compound  symmetry  system  functional  result
MgSeO3  Pnma  -  r²SCAN+rVV10  volume 11 Å³ per atom
HgBe₃F₆  R3m, rhombohedral  gap: G0W0  the Bethe-Salpeter equation (on r²SCAN's bands, from G0W0's gap)  calculated photon energy of the first bright exciton (counted from G0W0's gap) 4.92 eV
MgAgP  F-43m  -  DFT (r2SCAN)  magnetic moment 0.0 μB per atom
LiTlTe₂  I4̄2d, tetragonal  temperature: 300  derived from AMSET without the carriers' screening of phonons (r²SCAN's bands fitted to HSE06's, with spin-orbit coupling), and from the phonons' Boltzmann equation (r²SCAN)  peak figure of merit with holes at 600 K for the lattice scaled from 300 K 0.46
TaMoNiBe₃  R3m, rhombohedral  spin-orbit: if heavy  Eliashberg theory (on r²SCAN's linear response, with PBEsol's spin-orbit correction)  coherence length without defects in r2SCAN, with any correction for spin-orbit coupling 2375 nm; product of λ and the phonons' mean square energy in r2SCAN, with any correction for spin-orbit coupling 365 meV²
Ag₂InAlSe₄  I4̄, tetragonal  -  DFT (r2SCAN)  formation energy -0.6 eV per atom
ScSbO₄  P2/c, monoclinic  -  DFT (r2SCAN)  mean linear thermal expansion at 300 K in the full quasi-harmonic approximation by r2SCAN 4.5 10⁻⁶/K; share of the positive part of the expansion at 300 K that modes with a negative Grüneisen parameter cancel, by r2SCAN 4 %; ratio of the lattice thermal conductivity to the linear expansion at 300 K in r2SCAN 3.54 MW/m
Sc₂MoAs₂S₂  R3m, rhombohedral  -  hybrid DFT (HSE06)  calculated least direct gap 1.07 eV
Pt₂TiO₆  Pnnm, orthorhombic  -  r²SCAN+U  lattice thermal conductivity along a at 300 K by the Boltzmann equation in r2SCAN+U 13.95 W/(m K); lattice thermal conductivity along b at 300 K by the Boltzmann equation in r2SCAN+U 17.01 W/(m K); lattice thermal conductivity along c at 300 K by the Boltzmann equation in r2SCAN+U 41.25 W/(m K); lattice thermal conductivity in its best direction at 300 K by the Boltzmann equation in r2SCAN+U 41.25 W/(m K); free path beyond which half of the heat is carried at 300 K by the Boltzmann equation in r2SCAN+U 72.2 nm; mean lattice thermal conductivity with one isotope of each element at 300 K by the Boltzmann equation in r2SCAN+U 24.24 W/(m K)
Sc₃Ga₄O₁₀  R3̄m, rhombohedral  -  DFT (r2SCAN)  shear modulus 56 GPa; Young's modulus 142 GPa
Ir₂SiS₃  P2₁, monoclinic  -  hybrid DFT (HSE06)  magnetic moment 0.0 μB per atom
cubic perovskite KOsO₃  -  -  hybrid DFT (HSE06)  calculated least direct gap 2.20 eV
Rb₁₂Ag₃O₅  P321, trigonal  -  r²SCAN+rVV10, for the best-conducting or the mean polarisation  energy of the lowest plasmon for the best-conducting or the mean polarisation 1.92 eV
ThIrSb  P63mc  -  DFT (r2SCAN)  formation energy -1.0 eV per atom
Ti₆HgB₈C  R3m, rhombohedral  -  DFT (r2SCAN)  volume 10 Å³ per atom
Li₆MoO₆  R3̄, rhombohedral  -  DFT (r2SCAN)  bulk modulus 75 GPa
Be₃Si₃O₆N₂  R3, rhombohedral  -  hybrid DFT (HSE06)  calculated band gap 6.8 eV
BeMoN₂  P6₃mc, hexagonal  -  r²SCAN+rVV10  volume 9 Å³ per atom
MgSi₇C₇(112̄0)  P3m1, trigonal  -  DFT (r2SCAN)  work function 5.0 eV
Hg₂Zn₃S₅  C2, monoclinic  -  r²SCANh  calculated least direct gap 1.87 eV; calculated band gap with spin-orbit coupling 1.86 eV; density 5.77 g/cm³; energy above competing phases 19 meV/atom
CuGaAl  F4̄3m, cubic  -  DFT (r2SCAN)  volume 16 Å³ per atom
RaSiO₃  P6₃/mmc, hexagonal  temperature: 300  DFT (r2SCAN)  lattice thermal conductivity in its best direction at 300 K by the Boltzmann equation in r2SCAN 46.36 W/(m K); mean lattice thermal conductivity with one isotope of each element at 300 K by the Boltzmann equation in r2SCAN 18.51 W/(m K); share of the heat-carrying phonons' scattering that is by four-phonon collisions at 300 K by the Boltzmann equation in r2SCAN 13.0 %; free path beyond which half of the heat is carried at 300 K by the Boltzmann equation in r2SCAN 35.8 nm; lattice thermal conductivity along a at 300 K by the Boltzmann equation in r2SCAN 4.26 W/(m K); lattice thermal conductivity along b at 300 K by the Boltzmann equation in r2SCAN 4.26 W/(m K)
NaLuFeH₆  F4̄3m, cubic  temperature: 300  Boltzmann equation in PET-MAD, on a structure that the potential relaxed and DFT didn't  mean lattice thermal conductivity at 300 K by the Boltzmann equation in a learned potential 10.88 W/(m K); lattice thermal conductivity in its best direction at 300 K by the Boltzmann equation in a learned potential 10.88 W/(m K); lattice thermal conductivity in its worst direction at 300 K by the Boltzmann equation in a learned potential 10.88 W/(m K); ratio of the best direction's lattice thermal conductivity to the worst's at 300 K by the Boltzmann equation in a learned potential 1.00; mean lattice thermal conductivity with one isotope of each element at 300 K by the Boltzmann equation in a learned potential 10.92 W/(m K); mean width of the phonons, as a share of their frequency, at 300 K by the Boltzmann equation in a learned potential 1.60 %
MnGeO₄  Pmmm, orthorhombic  -  DFT (r2SCAN)  formation energy -1.9 eV per atom